When the reaction O-H* + MoF6 → O-MoF5* + HF at a full inhibitor layer of butylphosphonic acid (bound by BuPO3H2 + OH* → PC4H10O3* + H2O; 3.4 per nm²), less one molecule per cell, on amorphous SiO₂ with 4.1×10¹⁴ OH/cm² (1.45 nm² surface unit cell, gas-phase pressure of 10 Pa) is calculated with transition-state theory on HSE06-D3(BJ)//r2SCAN+rVV10 (remark: not checked against measurements; an unconfirmed saddle; one patch of a glass that a learned potential made; the separated products may be too high; the slab has a lower form; with estimated vibrations), the log10(net TOF / s⁻¹) at 250 °C, without competing reactions is -6.6, the log10(net TOF / s⁻¹) at 400 °C, without competing reactions is -5.3 and the log10(net TOF / s⁻¹) at 550 °C, without competing reactions is -4.5.